When the reaction [Ce(C2H4NO2)2(H2O)5]⁺ ⇌ [Ce(C2H4NO2)2(OH)(H2O)3] + H2O + H⁺ in aqueous solution (ligand, in any protonation state: glycinate) is calculated with ωB97M-V/SMD//B3LYP-D4 with 12 explicit outer waters (remark: this method missed its lab check; the method's mean absolute error on like measurements is 1.6 log units), the pKa at 25 °C is 14.3 and the standard Gibbs energy of reaction at 25 °C is 81.4 kJ/mol.
We ran ωB97M-V/SMD//B3LYP-D4 with 12 explicit outer waters on H⁺ release from [Ru(C3H4N2)2(H2O)4]³⁺ to form [Ru(C3H4N2)2(OH)(H2O)3]²⁺ in aqueous solution (ligand, in any protonation state: imidazole) (remark: this method missed its lab check; the method's mean absolute error on like measurements is 1.6 log units) and found that its pKa at 25 °C is 0.9 and its standard Gibbs energy of reaction at 25 °C is 5.1 kJ/mol.
When the aqueous-phase deprotonation step [Hf(H3SiO4)2(OH)2(H2O)2] → [Hf(H3SiO4)2(OH)3(H2O)]⁻ + H⁺ (ligand, in any protonation state: silicate) is calculated with PBE0-D3(BJ)/SMD//B3LYP-D4 with no outer waters and a literature proton hydration energy (remark: the same calculation in ωB97M-V/SMD missed its lab check; the method's mean absolute error on like measurements is 4.1 log units), the pKa at 25 °C is 7.9.
We ran PBE0-D3(BJ)/SMD//B3LYP-D4 with no outer waters and a literature proton hydration energy on the aqueous equilibrium [Au(C3H4N2)(H2O)]⁺ ⇌ [Au(C3H4N2)(OH)] + H⁺ (ligand, in any protonation state: imidazole) (remark: the same calculation in ωB97M-V/SMD missed its lab check; the method's mean absolute error on like measurements is 4.1 log units) and found that its pKa at 25 °C is 4.4.